When rhombohedral Ti3VC2 (R-3m, #166) is calculated with MACE-MPA-0 (machine-learned potential), the lowest optical-branch frequency at the BZ center (negative for an imaginary mode) is 169.4 cm⁻¹.

We ran DFT-r2SCAN on tetragonal CuCdSn2Sb4 (I-4, #82) and found that its ρ_calc is 5.819 g/cc, its mean nearest-neighbour distance is 2.647 Å, its lattice parameter along the a axis is 6.340 Å, its c lattice constant is 12.78 Å and its avg. NN distance at the Cu site (4 neighbors) is 2.535 Å.

We ran PET-OMat-S (machine-learned potential) on CaNi4GeP2 (P4/mmm) and found that its atomic volume is 14 Å³ per atom.

We ran DFT-r2SCAN on Al5P2As3 (C2) and found that its average distance from As to its 4 nearest neighbors is 2.452 Å.

When triclinic PtTe5 (P-1, #2) is calculated with DFT-r2SCAN, the lattice parameter along the a axis is 4.102 Å, the unit cell dimension b is 6.655 Å, the c lattice constant is 7.464 Å, the ρ_calc is 7.751 g/cc, the mean nearest-neighbour distance is 2.795 Å and the average distance from Pt to its 6 nearest neighbors is 2.742 Å.

When monoclinic PdCu2 (C2/m, #12) (at 4 gigapascals) is calculated with r2SCAN+D3(BJ), the density of states within about 0.2 eV of the Fermi energy is 0.302 states/eV per atom.

When tetragonal MgCd2Hg2Se5 (I-4m2, #119) is calculated with r2SCAN+rVV10+SOC (remark: doubtful: it includes the strain energy of another functional's geometry), the E_form is -0.7 eV atom⁻¹.

When orthorhombic SrCaMg4Ga2Sn2 (Amm2, #38) is calculated with DFT-PBEsol, the density of states within about 0.2 eV of the Fermi energy is 0.289 states/eV per atom.